{"formula": "Rb2NiH4", "sg": "No. 139", "xc": "r²SCAN", "E_form [eV/atom]": -0.24}